r2SCAN+SOC gives Ti4Nb4Si5Ge3 (Pm) a density of states within about 0.4 eV of the Fermi energy of 0.496 states/eV per atom. HSE06 hybrid DFT gives a neutral Mo vacancy (site 1 of 3) in Ta3Mo3C4 (P4mm) (40-atom cell, from the pure elements) (remark: doubtful: it includes the strain energy of another functional's geometry) an E$_f$ of 2.76 eV. HSE06 hybrid DFT predicts that åkermanite-type Sr$_2$CuSi$_2$O$_7$ has a lattice parameter a of 8.122 angstrom and a c-axis lattice parameter of 5.077 angstrom. r2SCAN meta-GGA gives a (100)-oriented surface of LaAu$_2$In$_2$ (I4/mmm) (4.4 Å film) an E$_{surf}$ of 0.92 J m⁻². DFT (PBEsol) predicts that Si substituting for C in Ti3TaC (C2/m) (1 in 6) has a density of states within about 0.4 eV of the Fermi energy of 1.049 states/eV per atom. mTASK gives the (100) surface of Ag7Cu2 (P-1) (9.3 Å film) a density of states within about 0.2 eV of the Fermi energy of 0.232 states/eV per atom. HSE06 hybrid DFT predicts that indium incorporated on the aluminum sublattice in Ca$_2$MgAl$_3$ (R$\bar{3}$m) (1 in 24) has a density of states within about 0.4 eV of the Fermi energy of 0.447 states/eV per atom. r2SCAN meta-GGA gives AgCuSn (F-43m) a lattice parameter a of 6.125 angstrom. r2SCAN meta-GGA predicts that a neutral O interstitial in LiPdH (P4/mmm) (48-atom cell, from the pure elements) has an E$_f$ of -2.67 eV. r2SCAN meta-GGA gives a neutral hafnium vacancy (4-fold site) in Hf$_5$IrGa$_2$ (Fmmm) (32-atom cell) a density of states within about 0.4 eV of the Fermi energy of 0.922 states/eV per atom. r2SCAN+D3(BJ) gives Ta$_6$S$_{11}$Br (P31m) (middle pair) (remark: doubtful: the cells may differ in a second way, such as a distortion that only some of them made, so their differences needn't come from the stated change) a binding energy E$_b$ of the defect pair (negative for attraction) of -0.272 eV. HSE06 hybrid DFT gives CsRb3Br4F4 (Amm2) a ΔH$_f$ of -1.87 eV/atom. DFT (PBEsol) gives Hf$_6$AlN (R$\bar{3}$) a bulk modulus K of 132 GPa. r2SCAN meta-GGA gives a (10$\bar{1}$0)-oriented surface of PtCu$_4$Ga (P$\bar{3}$m1) (7.2 Å film) a WF of 4.86 eV. r2SCAN meta-GGA gives a (111)-oriented surface of Ti$_3$Te (Pm$\bar{3}$m) (11.8 Å film) a density of states within about 0.2 eV of the Fermi energy of 1.015 states/eV per atom. PET-OMAD-S (machine-learned potential) gives ordered Ti$_2$ZnAl$_{1.5}$Ga$_{1.5}$ (Cm) a bulk modulus K of 108 GPa. r2SCAN+SOC predicts that T2-Ta$_5$B$_2$Si has a density of states within about 0.4 eV of the Fermi energy of 0.316 states/eV per atom. DFT (PBEsol) predicts that LaRu$_2$AlO$_6$ (Pmn2$_1$) has a V/N of 10.8 Å^3/atom. TASK predicts that A15 Ta$_3$Sn has a density of states within about 0.4 eV of the Fermi energy of 0.892 states/eV per atom. HSE06 hybrid DFT predicts that ScGa$_2$N$_3$ (Cmc2$_1$) has a calculated smallest direct gap of 3.717 eV. r2SCAN meta-GGA gives a neutral Ba vacancy in BaSrAgSb (F-43m) (32-atom cell) an average outward displacement of the defect's nearest neighbors of 0.059 angstrom and a maximum change in position of a host atom of 0.246 angstrom. PET-OMat-S (machine-learned potential) gives a (101)-oriented surface of Ta$_3$B$_2$ (P4/mbm) (5.8 Å film) an E$_{surf}$ of 3.47 J m⁻². r2SCAN+rVV10 predicts that lead incorporated on the vanadium sublattice in paramontroseite vanadium(IV) oxide (12.5% Pb) has a density of states within about 0.4 eV of the Fermi energy of 0.217 states/eV per atom, a spin polarization near E$_F$ of 91.30 %, a total magnetic moment per cell of 5 μB and a maximum atom-resolved spin moment of 0.979 μB. HSE06 hybrid DFT gives a slab cut parallel to the (0001) plane of MoRu$_2$ (about 13 Å thick, with Fe for the outermost Ru) a density of states within about 0.2 eV of the Fermi energy of 0.591 states/eV per atom, a spin polarization near E$_F$ of -14.24 % and a maximum atom-resolved spin moment of 3.300 μB. MACE-MPA-0 (machine-learned potential) gives gallium incorporated on the cobalt sublattice in Ru$_3$CoAl$_4$ (P4/mmm) (1 in 4) a ΔE$_{sub}$ of 0.87 eV. HSE06 hybrid DFT predicts that a neutral zinc vacancy (site 3 of 7) in ordered Mg$_{0.125}$Zn$_{0.875}$O (Cm) (32-atom cell, from the pure elements) (remark: doubtful: it includes the strain energy of another functional's geometry) has an E$_f$ of 6.80 eV. r2SCAN+D3(BJ) predicts that InGaTeS (Pm) has an orientationally averaged effective hole mass (harmonic average) of 0.356 mₑ, a G$_{VRH}$ of 16.39 GPa, a VRH Young's modulus of 41.28 GPa, a ΔE$_{mix}$ vs. R3m Ga$_2$TeS and R3m In$_2$TeS of 13.60 meV/atom and a Poisson's ratio (Voigt–Reuss–Hill average) of 0.259. DFT (PBEsol) gives a (100)-oriented surface of gallium monoarsenide (P4$_2$/mnm) (6.9 Å film) an EA of 4.26 eV. Experimentally, GaAs (F-43m) has an electron affinity of 4 eV (single crystal, (100) face, photoemission yield spectroscopy). MACE-MPA-0 (machine-learned potential) gives ordered Hg$_{0.4}$Mg$_{0.6}$S$_{0.2}$Te$_{0.6}$Se$_{0.2}$ (Pm) a bulk modulus K of 36 GPa. PET-OMat-S (machine-learned potential) gives the (001) surface of NbNi4 (Imma) (12.2 Å film) an E$_{surf}$ of 2.20 J m⁻². HISS predicts that ordered Cd$_{0.6}$Zn$_{0.4}$S (C2) has a calculated band gap of 2.94 eV. DFT (PBEsol) gives Ti substituting for Cu in Cu3N (Pm-3m) (1 in 24) (remark: doubtful: the cell isn't fully relaxed) a total magnetic moment per cell of 0.199 μB and a maximum atom-resolved spin moment of 0.075 μB.